Relaxed structures from a DFT study of a Si vacancy near the interface of Si2N2O on Si(001)

They can include metastable forms and reference structures, such as a clean host or a free molecule. Learned potentials proposed many of the starting structures, and made any amorphous part.

A periodic cell (H8N50O25Si160), relaxed in HSE06:
243
Lattice="11.5491 0 0 0 11.5491 0 -0.0578 0.2343 28.0609" pbc="T T T"
N 11.406 0.238 0.15
O 7.342 7.516 0.115
O 6.06 3.029 0.27
N 3.495 3.452 0.29
Si 9.546 3.922 0.796
Si 5.862 7.647 0.841
Si 6.758 11.516 0.757
Si 1.44 0.391 0.898
Si 1.354 7.811 0.906
Si 9.806 0.137 0.97
Si 10.481 7.834 1.01
Si 2.054 4.113 1.088
Si 4.885 3.494 1.303
Si 1.92 9.857 2.022
Si 9.636 5.898 2.104
Si 5.982 9.667 2.115
Si 5.582 5.7 2.176
Si 9.783 9.71 2.25
Si 9.557 2.057 2.267
Si 1.661 2.191 2.381
Si 1.92 6.041 2.364
Si 7.48 1.728 3.229
Si 3.858 2.279 3.301
Si 3.921 9.872 3.35
Si 7.634 5.773 3.428
Si 11.482 5.818 3.608
Si 7.815 9.582 3.569
Si 0.122 9.786 3.606
Si 11.378 2.088 3.738
Si 3.833 6.043 3.678
Si 3.941 0.279 4.693
Si 7.577 3.75 4.674
Si 7.739 11.579 4.841
Si 3.774 4.024 4.889
Si 7.695 7.663 4.894
Si 0.001 7.807 4.91
Si 3.885 8.009 4.893
Si 0.014 0.122 4.988
Si 11.449 3.985 5.047
Si 5.792 0.118 6.177
Si 2.026 0.187 6.184
Si 5.745 3.95 6.173
Si 9.445 3.894 6.22
Si 9.608 0.068 6.285
Si 1.889 3.971 6.284
Si 5.783 7.836 6.274
Si 9.612 7.758 6.276
Si 1.944 7.851 6.252
Si 1.935 2.049 7.623
Si 5.767 2.042 7.565
Si 9.579 2.01 7.623
Si 9.553 5.811 7.613
Si 1.931 5.895 7.607
Si 5.751 5.854 7.584
Si 9.588 9.701 7.643
Si 1.946 9.797 7.581
Si 5.77 9.778 7.607
Si -0.019 5.817 8.937
Si -0.017 2.026 8.957
Si 7.659 2.032 8.98
Si 3.86 2.05 8.964
Si 3.837 5.836 8.977
Si 7.649 5.857 8.995
Si 0.009 9.742 8.956
Si 3.847 9.753 8.981
Si 7.664 9.762 9.01
Si -0.016 0.121 10.333
Si 3.843 0.153 10.341
Si 0.001 7.757 10.262
Si 3.837 7.781 10.289
Si 7.647 7.798 10.317
Si 7.662 0.146 10.381
Si -0.001 3.922 10.367
Si 3.825 3.928 10.392
Si 7.665 3.925 10.386
Si 1.917 7.77 11.647
Si 9.619 7.764 11.6
Si 9.617 0.127 11.704
Si 1.916 0.179 11.698
Si 9.617 3.913 11.739
Si 5.725 7.751 11.676
Si 5.731 0.148 11.752
Si 1.898 3.914 11.79
Si 5.739 3.9 11.772
Si 1.905 9.749 12.928
Si 9.625 9.677 12.932
Si 9.582 5.887 13.029
Si 5.696 9.694 12.968
Si 5.75 5.84 13.089
Si 1.925 5.891 13.089
Si 1.891 2.009 13.242
Si 5.723 2.026 13.239
Si 9.659 1.999 13.161
Si 7.665 9.557 14.191
Si 3.772 9.7 14.325
Si 0.003 9.834 14.267
Si 7.68 5.796 14.444
Si 11.498 6.007 14.372
Si 7.734 1.951 14.515
Si 3.856 5.815 14.49
Si -0.03 2.046 14.678
Si 3.791 1.99 14.694
Si 7.652 11.375 15.588
Si 3.775 7.809 15.719
Si 7.593 7.763 15.719
Si -0.026 8.009 15.664
Si 0.003 4.2 15.834
Si 7.814 3.907 15.886
Si 3.791 11.439 15.903
Si 11.439 11.495 15.94
Si 3.815 4.01 16.067
Si 9.543 8.231 16.908
Si 5.842 10.688 16.897
Si 1.85 7.867 17.085
Si 5.651 8.168 17.069
Si 5.9 3.667 17.232
Si 9.357 11.116 17.163
Si 9.73 4.436 17.296
Si 1.806 4.638 17.315
Si 1.829 11.093 17.269
O 9.272 0.994 18.01
N 1.693 6.298 18.02
N 1.905 9.44 17.999
N 9.094 9.592 18.055
N 6.086 2.185 18.266
H 10.043 3.358 18.256
O 5.342 7.254 18.443
O 1.521 3.482 18.469
Si 9.767 6.591 18.457
N 1.948 0.636 18.624
N 6.312 4.682 18.635
Si 6.156 0.485 18.738
N 8.264 7.157 19.109
Si 1.745 2.195 19.419
Si 5.507 5.964 19.441
Si 8.843 1.442 19.494
Si 6.643 3.249 19.511
Si 8.307 8.853 19.491
N 11.033 7.049 19.624
N 4.879 11.2 19.636
Si 3.335 0.327 19.722
Si 1.127 6.552 19.672
Si 1.685 9.443 19.711
N 7.488 0.471 19.893
H 7.922 6.678 19.936
N 3.382 2.033 19.977
N 8.247 3.003 19.962
N 4.107 5.114 19.987
O 6.832 9.378 19.992
O 0.119 9.64 20.093
N 2.138 7.889 20.338
O 10.124 1.155 20.44
N 2.574 10.609 20.638
Si 4.121 3.403 20.661
Si 10.854 8.378 20.73
N 1.344 5.31 20.775
Si 5.521 9.999 20.801
N 0.809 2.489 20.92
O 5.713 3.111 20.851
O 6.238 6.438 20.879
N 9.244 8.8 20.944
Si 3.003 5.459 21.232
N 4.757 8.574 21.51
Si 7.484 0.329 21.608
Si 10.853 2.057 21.575
Si 8.443 3.255 21.673
O 10.052 3.483 21.775
Si 1.335 3.899 21.777
Si 3.093 8.108 21.814
N 3.052 3.868 21.868
H 7.706 4.432 22.11
N 6.029 11.118 22.051
Si 5.915 7.389 22.193
O 11.486 8.084 22.197
Si 2.441 10.744 22.313
N 8.7 10.962 22.346
N 8.05 1.762 22.484
N 3.098 6.557 22.508
Si 8.685 9.274 22.491
N 7.246 8.331 22.819
O 1.101 11.451 22.804
O 3.635 11.588 22.927
N 2.512 9.2 22.976
N 10.765 1.412 23.194
Si 5.167 0.275 23.334
Si 9.157 0.712 23.389
N 5.166 1.994 23.406
H 6.037 2.5 23.352
N 0.784 4.266 23.426
N 5.378 6.341 23.596
Si 11.034 8.002 23.75
H 6.996 8.486 23.794
Si 0.828 1.09 23.866
N 2.207 2.133 23.944
N 10.391 6.447 23.947
N 9.737 9.128 23.916
Si 3.752 5.959 24.007
O 7.771 5.639 24.141
Si 3.874 2.601 24.307
N 3.477 4.306 24.434
Si 11.271 5.083 24.418
Si 2.108 9.308 24.625
Si 1.875 3.677 24.653
N 0.819 8.144 24.835
Si 9.14 5.84 24.915
Si 6.387 5.929 24.899
H 1.613 10.618 24.915
N 8.573 11.587 24.9
N 5.485 11.375 24.962
N 9.889 4.303 25.08
Si 9.267 10.063 25.281
H 5.24 10.446 25.279
O 0.602 0.741 25.432
N 3.175 6.784 25.416
O 6.467 7.317 25.75
O 3.377 9.307 25.716
N 0.641 5.522 25.852
Si 1.483 6.963 25.883
N 4.159 2.118 25.982
O 6.164 4.696 25.966
N 6.939 2.019 26.109
Si 5.479 1.059 26.158
O 8.176 9.25 26.176
Si 8.307 1.008 26.338
N 1.625 3.245 26.32
O 8.895 6.694 26.276
O 10.486 10.516 26.258
N 9.836 1.753 26.35
Si 11.03 0.501 26.536
Si 9.757 3.433 26.52
Si 7.742 7.779 26.636
Si 3.505 7.966 26.641
Si 6.824 3.535 26.956
Si 2.957 2.492 27.136
Si 0.784 4.429 27.229
N 1.955 7.679 27.388
N 8.391 3.919 27.466
O 5.538 0.392 27.675
N 10.805 3.987 27.74
O 4.685 8.056 27.71
H 10.019 8.194 27.659
O 2.471 1.07 27.805
N 8.242 0.3 27.984

A periodic cell (H8N50O25Si160, charge -1, net moment 1 μB), relaxed in HSE06:
243
Lattice="11.5491 0 0 0 11.5491 0 -0.0578 0.2343 28.0609" pbc="T T T"
O 7.339 7.486 0.118
N 11.37 0.258 0.159
O 6.026 2.972 0.24
N 3.492 3.427 0.294
Si 6.739 11.465 0.704
Si 9.523 3.898 0.804
Si 1.409 0.398 0.908
Si 5.862 7.576 0.871
Si 1.346 7.805 0.917
Si 9.751 0.14 0.964
Si 10.471 7.83 1.028
Si 2.057 4.091 1.096
Si 4.888 3.427 1.327
Si 1.907 9.858 2.027
Si 9.635 5.888 2.113
Si 5.97 9.614 2.079
Si 5.618 5.627 2.191
Si 9.435 2.054 2.293
Si 9.765 9.72 2.251
Si 1.642 2.186 2.406
Si 1.931 6.03 2.365
Si 7.338 1.937 3.331
Si 3.873 2.26 3.297
Si 3.928 9.855 3.333
Si 7.656 5.796 3.474
Si 11.49 5.821 3.612
Si 7.789 9.645 3.564
Si 0.107 9.8 3.607
Si 11.316 2.099 3.711
Si 3.856 6.029 3.667
Si 3.944 0.266 4.684
Si 7.72 0.127 4.813
Si 7.672 3.826 4.797
Si 3.819 4.016 4.887
Si 7.704 7.72 4.893
Si 0.003 7.818 4.91
Si 3.893 8.003 4.882
Si -0.001 0.146 4.982
Si 11.465 3.985 5.05
Si 5.795 0.138 6.176
Si 2.022 0.193 6.169
Si 5.778 3.987 6.201
Si 1.953 7.854 6.245
Si 9.586 0.099 6.272
Si 1.919 3.969 6.269
Si 9.507 3.968 6.298
Si 9.618 7.791 6.285
Si 5.79 7.856 6.275
Si 9.595 2.033 7.631
Si 1.947 2.053 7.617
Si 5.773 2.062 7.567
Si 1.944 5.898 7.6
Si 5.756 5.883 7.603
Si 9.593 9.737 7.641
Si 1.949 9.807 7.572
Si 5.772 9.799 7.606
Si 9.593 5.87 7.661
Si -0.003 2.037 8.96
Si 7.668 2.047 8.98
Si 3.867 2.065 8.965
Si 0.015 5.849 8.963
Si 3.841 5.858 8.985
Si 7.662 5.881 9.006
Si 0.016 9.76 8.954
Si 3.85 9.769 8.977
Si 7.669 9.777 9.01
Si -0.001 0.134 10.336
Si 3.85 0.167 10.341
Si 0.023 7.786 10.278
Si 3.838 7.802 10.294
Si 7.655 7.818 10.326
Si 7.67 0.161 10.382
Si 0.011 3.936 10.37
Si 3.83 3.942 10.393
Si 7.673 3.94 10.387
Si 9.63 7.777 11.602
Si 9.626 0.137 11.703
Si 1.926 0.191 11.704
Si 9.626 3.923 11.739
Si 1.93 7.794 11.664
Si 5.73 7.766 11.679
Si 5.738 0.158 11.752
Si 1.906 3.927 11.795
Si 5.746 3.912 11.772
Si 9.633 9.688 12.935
Si 1.917 9.767 12.941
Si 9.589 5.896 13.028
Si 5.701 9.706 12.972
Si 1.932 5.904 13.092
Si 5.755 5.851 13.089
Si 1.899 2.02 13.245
Si 5.728 2.036 13.239
Si 9.666 2.007 13.16
Si 7.672 9.564 14.192
Si 3.782 9.71 14.334
Si 0.01 9.842 14.271
Si 7.685 5.803 14.443
Si 11.503 6.013 14.373
Si 7.741 1.957 14.514
Si 3.861 5.823 14.492
Si 3.797 1.997 14.697
Si -0.024 2.052 14.679
Si 7.656 11.38 15.589
Si 3.78 7.815 15.723
Si 7.598 7.769 15.72
Si -0.02 8.013 15.664
Si 0.008 4.204 15.834
Si 7.816 3.912 15.884
Si 3.796 11.447 15.91
Si 11.443 11.5 15.943
Si 3.819 4.017 16.068
Si 9.55 8.234 16.907
Si 5.846 10.69 16.896
Si 1.853 7.868 17.085
Si 5.656 8.169 17.071
Si 5.902 3.671 17.231
Si 9.361 11.118 17.162
Si 9.733 4.437 17.293
Si 1.81 4.64 17.316
Si 1.83 11.096 17.272
O 9.277 0.999 18.005
N 1.696 6.299 18.022
N 1.904 9.44 17.998
N 9.098 9.593 18.056
N 6.084 2.187 18.263
H 10.044 3.362 18.256
O 5.343 7.254 18.445
O 1.525 3.483 18.469
Si 9.77 6.589 18.453
N 1.946 0.639 18.626
N 6.314 4.683 18.635
Si 6.153 0.485 18.734
N 8.265 7.154 19.099
Si 1.746 2.196 19.421
Si 5.507 5.963 19.444
Si 8.844 1.443 19.488
Si 6.644 3.249 19.508
Si 8.31 8.848 19.488
N 11.033 7.04 19.624
N 4.873 11.193 19.628
Si 3.329 0.323 19.726
Si 1.128 6.547 19.674
Si 1.678 9.437 19.708
N 7.49 0.469 19.881
H 7.921 6.674 19.925
N 3.383 2.03 19.978
N 8.246 3.002 19.96
N 4.108 5.112 19.99
O 6.833 9.375 19.981
O 0.109 9.63 20.087
N 2.136 7.887 20.34
O 10.127 1.155 20.432
N 2.559 10.603 20.633
Si 4.122 3.399 20.666
Si 10.852 8.367 20.732
O 5.714 3.109 20.847
N 1.344 5.305 20.777
Si 5.521 9.992 20.79
N 0.809 2.488 20.92
O 6.243 6.434 20.88
N 9.241 8.782 20.944
Si 3.002 5.457 21.235
N 4.759 8.566 21.5
Si 7.489 0.319 21.596
Si 10.852 2.053 21.574
Si 8.44 3.246 21.673
O 10.05 3.477 21.772
Si 1.334 3.895 21.785
Si 3.096 8.106 21.817
N 3.051 3.865 21.869
N 6.032 11.113 22.029
H 7.704 4.422 22.113
Si 5.914 7.381 22.197
O 11.491 8.079 22.196
Si 2.433 10.74 22.31
N 8.707 10.951 22.326
N 8.052 1.75 22.474
N 3.096 6.555 22.509
Si 8.685 9.265 22.491
N 7.243 8.326 22.821
O 1.092 11.427 22.824
O 3.629 11.628 22.847
N 2.537 9.205 22.985
N 10.764 1.402 23.187
Si 5.155 0.286 23.292
Si 9.157 0.695 23.381
N 5.154 2.005 23.384
H 6.036 2.496 23.409
N 0.78 4.264 23.429
N 5.373 6.332 23.595
Si 11.038 7.996 23.752
H 7.005 8.467 23.801
Si 0.82 1.079 23.875
N 2.194 2.127 23.937
N 10.391 6.442 23.947
N 9.74 9.119 23.911
Si 3.746 5.949 24.013
O 7.767 5.638 24.133
Si 3.862 2.589 24.308
N 3.468 4.295 24.432
Si 11.266 5.078 24.426
Si 2.127 9.298 24.639
Si 1.866 3.669 24.661
N 0.827 8.138 24.831
Si 9.136 5.835 24.913
Si 6.384 5.914 24.9
H 1.644 10.613 24.933
N 5.464 11.366 24.901
N 8.57 11.566 24.878
N 9.881 4.298 25.077
H 5.271 10.424 25.213
Si 9.267 10.051 25.282
O 0.593 0.732 25.438
N 3.167 6.768 25.421
O 6.465 7.302 25.748
O 3.393 9.28 25.73
O 6.156 4.671 25.949
N 0.633 5.513 25.859
Si 1.476 6.954 25.891
N 4.143 2.09 25.972
Si 5.466 1.023 26.126
N 6.924 1.994 26.083
O 8.174 9.228 26.164
O 10.492 10.507 26.246
Si 8.299 0.986 26.318
N 9.822 1.747 26.317
N 1.617 3.237 26.322
O 8.891 6.681 26.274
Si 11.014 0.5 26.543
Si 9.74 3.423 26.517
Si 7.737 7.763 26.644
Si 3.505 7.938 26.66
Si 6.806 3.5 26.947
Si 2.95 2.476 27.141
Si 0.771 4.413 27.242
N 1.944 7.672 27.392
N 8.37 3.902 27.458
O 5.53 0.275 27.581
N 10.786 3.972 27.74
O 4.68 7.98 27.732
H 10.013 8.189 27.673
O 2.443 1.06 27.808
N 8.245 0.242 27.918

A periodic cell (H8N50O25Si160, charge -2), relaxed in HSE06:
243
Lattice="11.5491 0 0 0 11.5491 0 -0.0578 0.2343 28.0609" pbc="T T T"
N 11.381 0.25 0.149
O 7.334 7.469 0.118
O 6.022 3.01 0.229
N 3.489 3.425 0.293
Si 6.799 0.027 0.819
Si 9.532 3.892 0.805
Si 1.412 0.39 0.91
Si 5.856 7.566 0.883
Si 1.34 7.799 0.92
Si 9.759 0.134 0.955
Si 10.468 7.82 1.031
Si 2.058 4.084 1.103
Si 4.885 3.435 1.336
Si 5.953 9.614 2.039
Si 1.907 9.85 2.03
Si 9.628 5.877 2.116
Si 5.622 5.615 2.194
Si 9.754 9.713 2.245
Si 9.425 2.039 2.275
Si 1.633 2.179 2.41
Si 1.927 6.025 2.369
Si 7.258 1.842 3.149
Si 3.877 2.258 3.292
Si 3.937 9.83 3.324
Si 7.651 5.76 3.485
Si 7.762 9.609 3.536
Si 11.484 5.816 3.613
Si 0.097 9.791 3.601
Si 11.296 2.101 3.708
Si 3.856 6.022 3.666
Si 7.682 0.113 4.741
Si 3.927 0.251 4.672
Si 7.664 3.752 4.762
Si 3.819 4.01 4.886
Si 7.699 7.696 4.88
Si -0.004 7.814 4.912
Si 3.885 7.995 4.886
Si 11.533 0.143 4.972
Si 11.446 3.984 5.057
Si 5.786 0.139 6.153
Si 9.548 0.115 6.226
Si 2.009 0.187 6.162
Si 5.79 3.986 6.185
Si 1.946 7.845 6.248
Si 1.911 3.966 6.26
Si 9.475 3.986 6.288
Si 5.788 7.847 6.268
Si 9.605 7.791 6.279
Si 5.765 2.062 7.55
Si 1.938 2.05 7.609
Si 9.583 2.041 7.606
Si 1.936 5.891 7.601
Si 5.751 5.875 7.593
Si 1.936 9.804 7.565
Si 5.767 9.8 7.588
Si 9.571 9.753 7.613
Si 9.597 5.873 7.658
Si -0.017 2.04 8.945
Si -0.002 9.768 8.936
Si 7.661 2.047 8.964
Si 3.862 2.067 8.954
Si 0.009 5.857 8.966
Si 3.838 5.86 8.98
Si 7.659 5.882 8.996
Si 3.844 9.771 8.964
Si 7.66 9.78 8.997
Si -0.009 0.139 10.325
Si 3.844 0.169 10.33
Si 0.015 7.798 10.273
Si 3.83 7.807 10.287
Si 7.65 7.821 10.316
Si 7.664 0.164 10.371
Si 0.003 3.937 10.363
Si 3.824 3.944 10.385
Si 7.668 3.94 10.376
Si 9.623 7.782 11.598
Si 9.62 0.14 11.695
Si 1.92 0.196 11.694
Si 5.732 0.162 11.743
Si 9.619 3.925 11.733
Si 1.923 7.81 11.658
Si 5.724 7.771 11.67
Si 1.9 3.932 11.787
Si 5.741 3.914 11.763
Si 9.629 9.693 12.931
Si 1.914 9.777 12.941
Si 9.584 5.899 13.022
Si 5.697 9.711 12.966
Si 1.926 5.912 13.082
Si 5.75 5.856 13.079
Si 1.896 2.025 13.239
Si 5.724 2.039 13.232
Si 9.661 2.01 13.155
Si 7.667 9.57 14.189
Si 3.78 9.718 14.333
Si 0.005 9.849 14.271
Si 7.679 5.808 14.438
Si 11.5 6.018 14.368
Si 7.736 1.96 14.511
Si 3.857 5.829 14.485
Si 3.794 2.002 14.694
Si -0.027 2.055 14.675
Si 7.653 11.385 15.589
Si 3.779 7.82 15.72
Si 7.595 7.773 15.716
Si -0.022 8.018 15.663
Si 0.008 4.209 15.83
Si 7.814 3.917 15.88
Si 3.797 11.453 15.911
Si 11.442 11.505 15.945
Si 3.819 4.023 16.064
Si 9.547 8.24 16.905
Si 5.845 10.695 16.901
Si 1.853 7.871 17.084
Si 5.655 8.174 17.07
Si 5.903 3.672 17.23
Si 9.358 11.122 17.161
Si 9.732 4.444 17.289
Si 1.812 4.642 17.312
Si 1.832 11.099 17.273
O 9.269 1 18.008
N 1.698 6.301 18.022
N 1.908 9.443 18.003
N 9.096 9.598 18.058
N 6.086 2.189 18.267
H 10.041 3.37 18.254
O 5.345 7.255 18.444
O 1.53 3.482 18.466
Si 9.771 6.596 18.451
N 1.95 0.637 18.633
N 6.318 4.685 18.635
Si 6.156 0.487 18.741
N 8.266 7.158 19.103
Si 1.751 2.199 19.422
Si 5.51 5.965 19.443
Si 8.844 1.444 19.494
Si 6.648 3.253 19.509
Si 8.311 8.853 19.492
N 11.035 7.045 19.623
N 4.88 11.199 19.642
Si 3.334 0.324 19.733
Si 1.13 6.55 19.674
Si 1.685 9.441 19.714
N 7.489 0.473 19.891
H 7.925 6.679 19.929
N 3.389 2.032 19.979
N 8.25 3.005 19.962
N 4.111 5.112 19.987
O 6.836 9.379 19.991
O 0.116 9.634 20.09
N 2.14 7.888 20.341
O 10.133 1.158 20.43
N 2.568 10.605 20.643
Si 4.127 3.4 20.668
Si 10.856 8.371 20.733
O 5.719 3.114 20.849
N 1.346 5.306 20.774
Si 5.527 9.998 20.807
N 0.814 2.49 20.918
O 6.243 6.438 20.878
N 9.245 8.787 20.944
Si 3.005 5.457 21.232
N 4.761 8.569 21.505
Si 7.491 0.323 21.608
Si 10.859 2.053 21.574
Si 8.446 3.247 21.677
O 10.056 3.478 21.77
Si 1.338 3.896 21.787
Si 3.098 8.103 21.82
N 3.053 3.867 21.865
H 7.712 4.425 22.114
N 6.038 11.113 22.053
Si 5.917 7.384 22.2
O 11.494 8.08 22.195
Si 2.445 10.735 22.323
N 8.716 10.955 22.323
N 8.06 1.753 22.479
N 3.101 6.551 22.507
Si 8.69 9.269 22.493
N 7.247 8.329 22.819
O 1.104 11.433 22.819
O 3.645 11.599 22.89
N 2.533 9.195 22.988
N 10.774 1.402 23.184
Si 5.17 0.276 23.337
Si 9.167 0.696 23.386
N 5.161 1.997 23.392
H 6.047 2.48 23.446
N 0.785 4.262 23.427
N 5.376 6.336 23.593
Si 11.039 7.996 23.753
H 7.021 8.453 23.804
Si 0.831 1.081 23.876
N 2.206 2.127 23.934
N 10.396 6.441 23.942
N 9.741 9.119 23.91
Si 3.751 5.947 24.014
O 7.773 5.65 24.119
Si 3.874 2.583 24.324
N 3.478 4.292 24.429
Si 11.27 5.075 24.426
Si 2.128 9.291 24.645
Si 1.875 3.668 24.66
N 0.825 8.136 24.833
Si 9.139 5.835 24.909
Si 6.394 5.925 24.896
H 1.648 10.609 24.928
N 8.573 11.567 24.874
N 5.479 11.371 24.953
N 9.882 4.298 25.069
Si 9.269 10.054 25.285
H 5.286 10.429 25.265
O 0.609 0.73 25.435
N 3.165 6.767 25.414
O 6.475 7.316 25.734
O 3.392 9.274 25.736
O 6.168 4.682 25.938
N 0.637 5.507 25.854
Si 1.475 6.95 25.892
N 4.152 2.091 25.984
N 6.939 2.008 26.077
Si 5.485 1.036 26.186
O 8.186 9.226 26.169
O 10.508 10.506 26.228
Si 8.309 0.989 26.324
N 9.838 1.749 26.291
N 1.623 3.234 26.318
O 8.891 6.679 26.269
Si 11.023 0.501 26.538
Si 9.747 3.422 26.512
Si 7.74 7.763 26.651
Si 3.504 7.927 26.664
Si 6.817 3.512 26.946
Si 2.953 2.474 27.149
Si 0.779 4.408 27.244
N 1.942 7.663 27.392
N 8.381 3.905 27.453
O 5.567 0.374 27.671
N 10.792 3.97 27.733
O 4.684 7.948 27.724
H 10.012 8.176 27.675
O 2.445 1.057 27.807
N 8.27 0.254 27.907

A periodic cell (H8N50O25Si160, charge -2), relaxed in HSE06:
243
Lattice="11.5491 0 0 0 11.5491 0 -0.0578 0.2343 28.0609" pbc="T T T"
O 7.336 7.563 0.117
N 11.31 0.288 0.196
N 3.609 3.172 0.211
Si 6.497 11.53 0.521
Si 1.378 0.341 0.914
Si 5.219 2.993 0.944
Si 9.494 3.912 0.862
Si 5.876 7.604 0.911
Si 1.378 7.747 0.942
Si 9.673 0.171 1.009
O 5.848 1.415 0.968
Si 2.243 3.95 1.057
Si 10.498 7.824 1.053
Si 1.913 9.819 2.041
Si 5.752 5.527 2.106
Si 5.974 9.731 2.07
Si 9.677 5.894 2.161
Si 2.036 5.93 2.318
Si 9.77 9.729 2.259
Si 1.761 2.112 2.424
Si 9.431 2.08 2.371
Si 4.04 2.254 3.274
Si 3.942 9.878 3.352
Si 7.692 5.846 3.495
Si 7.402 2.055 3.557
Si 0.034 5.787 3.591
Si 3.979 5.97 3.604
Si 7.796 9.704 3.574
Si 0.119 9.793 3.615
Si 11.389 2.093 3.688
Si 3.976 0.296 4.699
Si 3.948 7.962 4.832
Si 7.775 0.154 4.888
Si 7.755 3.932 4.902
Si 3.886 3.989 4.872
Si 0.055 7.797 4.894
Si 7.734 7.768 4.902
Si 0.042 0.148 4.987
Si 11.535 3.97 5.048
Si 5.819 0.135 6.2
Si 2.065 0.189 6.178
Si 5.812 4.004 6.234
Si 2.011 7.844 6.221
Si 9.649 0.093 6.309
Si 1.989 3.968 6.262
Si 9.601 3.996 6.342
Si 9.666 7.799 6.277
Si 5.815 7.861 6.276
Si 9.639 2.04 7.649
Si 1.985 2.054 7.619
Si 5.809 2.066 7.581
Si 1.985 5.898 7.593
Si 5.784 5.899 7.622
Si 1.992 9.794 7.565
Si 5.802 9.797 7.62
Si 9.647 5.899 7.685
Si 9.654 9.729 7.66
Si 0.039 2.043 8.971
Si 7.703 2.049 8.99
Si 3.899 2.067 8.974
Si 0.065 5.866 8.975
Si 3.868 5.867 8.996
Si 7.698 5.887 9.012
Si 0.07 9.75 8.968
Si 3.88 9.767 8.988
Si 7.71 9.77 9.01
Si 0.035 0.135 10.338
Si 3.876 0.168 10.347
Si 0.065 7.789 10.3
Si 3.861 7.805 10.308
Si 7.686 7.819 10.335
Si 7.701 0.157 10.382
Si 0.04 3.944 10.374
Si 3.854 3.947 10.398
Si 7.7 3.944 10.392
Si 9.66 7.776 11.608
Si 9.656 0.135 11.701
Si 1.953 0.194 11.711
Si 9.651 3.927 11.741
Si 1.96 7.798 11.684
Si 5.756 7.767 11.685
Si 5.765 0.157 11.754
Si 1.93 3.932 11.801
Si 5.769 3.916 11.775
Si 9.655 9.688 12.935
Si 1.936 9.773 12.95
Si 9.607 5.896 13.032
Si 5.719 9.707 12.977
Si 1.949 5.905 13.102
Si 5.771 5.853 13.095
Si 1.915 2.024 13.248
Si 5.745 2.037 13.239
Si 9.685 2.009 13.158
Si 7.692 9.561 14.19
Si 3.796 9.713 14.34
Si 0.025 9.844 14.274
Si 7.702 5.804 14.446
Si 11.516 6.013 14.378
Si 7.757 1.958 14.511
Si 3.874 5.826 14.497
Si 3.809 1.998 14.698
Si -0.012 2.055 14.68
Si 7.667 11.38 15.581
Si 3.781 7.817 15.727
Si 7.607 7.768 15.722
Si -0.016 8.014 15.663
Si 0.009 4.205 15.839
Si 7.82 3.912 15.886
Si 3.799 11.449 15.913
Si 11.447 11.503 15.939
Si 3.812 4.021 16.066
Si 9.557 8.237 16.909
Si 5.853 10.687 16.877
Si 1.849 7.867 17.089
Si 5.658 8.167 17.069
Si 5.89 3.676 17.215
Si 9.365 11.123 17.158
Si 9.732 4.44 17.299
Si 1.803 4.644 17.325
Si 1.824 11.1 17.272
O 9.283 1.011 17.988
N 1.683 6.303 18.031
N 1.889 9.44 17.998
N 9.102 9.599 18.054
N 6.064 2.188 18.243
H 10.051 3.37 18.266
O 5.33 7.253 18.441
O 1.517 3.489 18.477
Si 9.765 6.592 18.457
N 1.922 0.648 18.622
N 6.289 4.687 18.623
Si 6.136 0.484 18.706
N 8.258 7.161 19.093
Si 1.723 2.201 19.431
Si 5.486 5.962 19.444
Si 8.829 1.452 19.468
Si 6.619 3.25 19.489
Si 8.303 8.855 19.482
N 11.013 7.039 19.64
N 4.836 11.178 19.567
Si 3.302 0.321 19.72
Si 1.108 6.546 19.687
Si 1.653 9.431 19.706
N 7.482 0.466 19.847
N 8.222 3.006 19.941
H 7.899 6.682 19.913
O 6.813 9.368 19.941
N 3.36 2.027 19.987
N 4.088 5.114 20.001
O 0.085 9.625 20.085
N 2.111 7.887 20.35
O 10.099 1.158 20.426
N 2.524 10.601 20.621
Si 4.1 3.396 20.679
Si 10.83 8.37 20.747
Si 5.491 9.98 20.733
O 5.696 3.111 20.827
N 1.32 5.303 20.784
N 0.777 2.491 20.922
O 6.236 6.436 20.868
N 9.219 8.798 20.949
Si 2.976 5.459 21.244
N 4.74 8.56 21.47
Si 7.47 0.318 21.564
Si 10.816 2.059 21.572
Si 8.401 3.249 21.658
O 10.01 3.482 21.76
Si 1.304 3.892 21.805
Si 3.08 8.111 21.826
N 3.024 3.868 21.875
N 5.992 11.13 21.929
H 7.668 4.427 22.099
Si 5.896 7.383 22.187
O 11.464 8.09 22.214
Si 2.386 10.749 22.299
N 8.659 10.958 22.346
N 8.005 1.753 22.452
N 3.069 6.558 22.519
Si 8.666 9.273 22.505
O 3.572 11.706 22.734
N 7.218 8.336 22.815
O 1.039 11.407 22.836
N 2.545 9.226 22.995
Si 5.11 0.342 23.151
N 10.709 1.407 23.179
N 5.077 2.056 23.29
Si 9.098 0.715 23.397
H 5.955 2.543 23.404
N 0.726 4.267 23.43
N 5.354 6.329 23.574
Si 11.03 8.014 23.781
H 6.994 8.442 23.803
Si 0.754 1.075 23.875
N 2.107 2.141 23.907
N 9.727 9.146 23.927
Si 3.731 5.934 24.02
N 10.389 6.463 23.998
O 7.765 5.716 24.109
Si 3.78 2.564 24.257
N 3.418 4.28 24.446
Si 11.235 5.074 24.458
Si 1.805 3.682 24.694
Si 2.132 9.299 24.66
N 5.513 11.381 24.69
N 0.838 8.123 24.841
Si 6.372 5.941 24.884
Si 9.11 5.869 24.938
H 1.638 10.614 24.947
N 8.534 11.616 24.911
H 5.632 10.417 24.953
N 9.835 4.329 25.128
Si 9.229 10.091 25.295
O 0.507 0.712 25.428
N 3.186 6.762 25.43
O 6.426 7.334 25.735
O 3.389 9.274 25.747
N 0.7 5.436 25.85
N 4.066 1.934 25.872
O 6.153 4.698 25.902
Si 1.495 6.921 25.897
Si 5.445 0.93 25.995
O 8.116 9.262 26.135
N 6.826 2.005 26.157
N 1.567 3.137 26.325
O 8.849 6.717 26.292
O 10.424 10.529 26.299
Si 8.232 1.038 26.382
N 9.769 1.781 26.365
Si 10.957 0.526 26.578
Si 9.673 3.458 26.578
Si 7.69 7.803 26.638
Si 3.513 7.935 26.679
Si 2.906 2.308 27.076
Si 6.646 3.556 27.068
O 5.55 11.426 27.242
Si 0.791 4.335 27.287
N 1.946 7.647 27.395
N 8.293 3.888 27.543
O 2.369 0.907 27.742
H 10.048 8.164 27.693
N 10.756 4.023 27.771
O 4.667 7.972 27.777
N 8.138 0.327 27.996
